Task: estimate the r2SCAN+rVV10 result for a film of cubic Li<sub>2</sub>Te(111) on tetragonal La<sub>2</sub>O<sub>2</sub>Te(103).
Answer: ideal work of separation 0.668 J/m2, shortest distance across the interface 1.86 angstrom and interfacial dipole -0.181 eV

Q: What does r2SCAN+rVV10 give for Im-3m Cr(100) on Pa-3 CuS2(100)?
A: The ideal work of separation is 3.10 J/m2, the shortest distance across the interface is 2.29 angstrom and the interfacial contact potential is -1.50 eV.

Task: estimate the r2SCAN+rVV10 result for a film of cubic ZrN(100) on tetragonal BAsO<sub>4</sub>(100) (remark: this method failed a lab check: work of separation).
Answer: ideal work of separation 2.91 J/m2

Task: estimate the r2SCAN+rVV10 result for a film of orthorhombic HfSi<sub>2</sub>(010) on cubic LaNi<sub>2</sub>(100).
Answer: ideal work of separation 3.96 J/m2, shortest distance across the interface 2.26 angstrom and interfacial contact potential 2.01 eV